DFT results

## Bi8Sb7PO32 (P-1)
r²SCAN results
magnetic moment: 0.0 μB/atom

## Sr₃PbZr₄(AsO₄)₈ (C2/m, monoclinic), spin-restricted
r²SCANh results
theoretical band gap: 5.2 eV

## tetragonal Zn₂TiO₄(001) surface
r²SCAN+rVV10 results
remark: may be polar
surface energy: 1.8 J/m2

## strontium arsenide Sr₄As₃ (Pbam, orthorhombic)
r²SCAN+rVV10 results
elongation of the equilibrium shape: 1
flatness of the equilibrium shape: 1.062
share of the equilibrium shape on its main form of face: 32 %
mean surface energy of the equilibrium shape: 0.78 J/m²
formation energy of a 5 nm particle: -1.178 eV per atom
sphericity of the equilibrium shape: 0.94

## intermetallic Dy₄Cd (I4/mmm, tetragonal)
PBEsol results
volume: 28 Å³/atom

## intermetallic TaVNi(100) surface (Amm2, orthorhombic), spin-restricted
r²SCAN results
surface energy: 2.7 J/m2

## silver ruthenium tantalum oxide Ag₁₆RuTa₁₅O₄₈ (R-3, rhombohedral)
r²SCAN results
density: 9.14 g/cm³
energy above competing phases: 7 meV/atom
cohesive energy: 5.98 eV/atom
states at Fermi level: 0.00 per eV per atom

## lanthanum molybdenum oxide La₂Mo₃O₁₂ (C2/c, monoclinic)
r²SCAN+U results
density: 4.87 g/cm³
energy above competing phases: -6 meV/atom
lab value: density = 4.77 g/cm³ (289 K)